compound & functional & remark & energy of the surface-bond-breaking configuration relative to the lowest-energy intact configuration [eV] \\
\hline
cluster of 5 Sb atoms on Si(111) terminated by a single H on each top Si atom & r²SCAN+rVV10 & this method missed its lab check; reactions weren't searched for, so a lower one may exist & -0.11 \\